Computed values

Calculations on an O atom (bonded to 2 Ga and 1 Zn at 1.83 to 2.11 Å) in amorphous Ga-Zn oxide (Ga:Zn = 2:1) (defect-free, quenched sample 7) with HSE06 on r2SCAN geometries (remark: such values missed their lab check; a learned potential made the glass) yield a nuclear quadrupole coupling constant C_Q of ¹⁷O of -5.77 MHz.

With optB86b-vdW on r2SCAN geometries, we obtain for a Re-on-Al substitution in copper dialuminide (CuAl2) in I4/mcm (remark: not checked against measurements) a solution energy of Re relative to bulk Re and bulk Al of 1.20 eV.

With DFT (r2SCAN), we obtain for polar orthorhombic (Pca21) HfO2 with Al on 6.25% of the cation sites and Mo on 3.12% of the cation sites (stress-free, one quasi-random Hf29Al2MoO64 cell, single domain, axis 1 the long one and 3 along the polarization as counted from fluorite) (remark: not checked against measurements) an elastic modulus C44 of 84 GPa, an elastic modulus C55 of 52 GPa and an elastic modulus C66 of 106 GPa.

With TASK, we obtain for an O vacancy near the interface of amorphous SiO2 on single-layer MoS2 (7.3 Å into the amorphous SiO2 from interface 2, at a site bonded to 2 Si) (remark: one site in one model; one charge is only metastable; the same calculation in HSE06 missed its lab check) an Et − EV (+1/0, ML MoS2) of -1.12 eV.

Calculations on the etch step (*N)2(*NH)SiCl + HCl(g) + H2O(g) → (*N)(*NH)SiCl2 + *NH + H2O(g) (HCl breaking the Si-N back bond (to *N), with H2O as the proton's relay) on β-Si3N4(0001) surface with 6.0 NH2 groups and 6.0 NH groups per nm² (1.50 nm² cell) with HSE06-D3(BJ)//r2SCAN+rVV10 yield a calculated thin-slab energy gap before the reaction step, taking surface states into account of 4.36 eV, a HOMO level of the slab before the etch step (E_vac = 0) of -5.13 eV, a pre-reaction lowest unoccupied energy level of the slab with respect to vacuum of -0.77 eV, a calculated thin-slab band gap including surface states after the reaction step and removal of any gaseous product of 4.58 eV, a highest occupied orbital energy ε_HOMO of the slab relative to E_vac (post-step, any volatile product removed) of -5.48 eV and a vacuum-aligned lowest unoccupied level of the product slab, free of gaseous products of -0.91 eV.

Calculations on the Cu-B pair (Cu_i–B_Si) in alpha-quartz silicon(IV) oxide in P3221 (net spin 1 μB at charge +1 and 0 μB at charge 0) with DD-r2SCAN yield a mass-weighted lattice relaxation ΔQ between the +1 and 0 charge states of 6.24 amu^½ Å and a max. atomic displacement, +1/0 of 0.64 Å.

With r2SCAN with HSE06 band edges, we obtain for a Sc-on-Ti substitution in tetragonal barium metatitanate (in the growth that favours it most, with chemical potentials relative to the elements of -8.01 eV for Sc and -8.53 eV for Ti) (remark: the perfect host is probably unstable at 0 K; not checked against measurements) a formation energy E_f of the defect with charge +1 for a Fermi level at the top of the valence band of 1.12 eV, a formation energy E_f of the defect with charge -1 for a Fermi level at the top of the valence band of 1.48 eV and a defect formation enthalpy with the Fermi energy at midgap of -0.18 eV.

Calculations on an extra Ge atom in organosilicate glass (SiCOH) with CH2 as a quarter of its bridges (Fermi level at mid-gap) with r2SCAN+rVV10 on r2SCAN geometries (remark: not checked against measurements; the glass is a bond-switching model; no lower charge was tried) yield a stable charge state q of 0.00 e.